CN2Nb2V [Amm2] by AM05 → density of states within about 0.2 eV of the Fermi level 0.502 states/eV per atom